Simulation summary

We ran r2SCAN meta-GGA on substitutional palladium on an tantalum site in a-TaC (site average) (remark: a learned potential made the glass) and found that its Bader charge of Pd is -0.11 e, its Bader volume of Pd is 16.8 Å³, its magnetic moment of Pd is 0 μB and its distance from Pd to its nearest atom is 2.13 Å. When an extra Pd atom in amorphous Ta4N (relaxed from the largest voids, mean over sites) is calculated with r2SCAN meta-GGA (remark: a learned potential made the glass), the Bader charge of Pd (at the easiest hop's saddle) is -1.23 e, the Bader volume of Pd (at the easiest hop's saddle) is 19.9 Å³, the magnetic moment of Pd (at the easiest hop's saddle) is 0 μB and the distance from Pd to its nearest atom (at the easiest hop's saddle) is 2.46 Å. When a surface Pd atom (bonded to 9 Pd, and to O of the adsorbate; level with the adsorbate-free surface's top heavy atom) beside intact adsorbed acetylacetone (enol) on clean Pd(111) surface (θ = 0.95 nm⁻²) is calculated with r2SCAN on r2SCAN+rVV10 geometries, the Bader charge of Pd (ground state) is 0.14 e and the Bader charge of Pd (with the core hole, counting its charge) is 0.28 e.